We ran GGA-PBEsol on the band of the bend of SiH bonded to Si (mixed with the bend of SiH bonded to three Si; one mode per cell) at the reacting site after the step SiH3* → SiH* + H2(g) (at two bonded surface atoms (Si-SiH3 and Si-H)) on Si(110) with adsorbed H covering the rest of the surface (1.3 nm² per periodic cell) (remark: the product may have lower forms) and found that its harmonic vibrational frequency is 584 1/cm.
We ran r2SCAN+rVV10 on the band of the antisymmetric Si-O stretch of O bonded to two Si (the 2nd highest in wavenumber of 3 such; one mode per cell) on amorphous SiO$_2$ slab terminated with 2.1 O-Si(CH3)3 and 2.1 OH per nm² of surface (1.5 nm² per periodic cell) (remark: such values missed their lab check in r2SCAN+rVV10; one small patch, and a learned potential made the glass) and found that its harmonic vibrational frequency is 1081 1/cm and its harmonic frequency with H replaced by D is 1082 1/cm.
We ran HSE06 at r2SCAN's lattice on the vacancy-hydrogen pair ($\mathrm{V_{O}}$–$\mathrm{H_{i}}$) in monoclinic HfO$_2$ (#14) (charge -2, at a 4-fold site of O, C1 symmetry, local vibrational mode: the 2nd highest of 3) and found that its harmonic frequency is 1243 1/cm.
When the hydrogen-hydrogen pair ($\mathrm{H_{i}}$–$\mathrm{H_{i}}$) in alpha-Al$_2$O$_3$ (charge 0, Ci symmetry, local vibrational mode: the 4th highest of 5, mainly a rattling of the whole H2 molecule) is calculated with r²SCAN, the harmonic frequency is 1150 1/cm.
When a gain peak (mostly the antisymmetric deformation of CH3 bonded to Si) in the infrared difference spectrum (after less before, reacting groups only, field normal to the surface, 20 cm-1 line width) of the step N-H* + SiMe3Cl → N-SiMe3* + HCl on β-Si$_3$N$_4$(0001) (NH$_2$: 6.0 nm⁻², NH: 6.0 nm⁻²) (1.5 nm² per periodic cell) is calculated with r2SCAN+rVV10 (remark: such values missed their lab check in r2SCAN+rVV10; the product may have lower forms), the harmonic vibrational frequency is 1461 1/cm.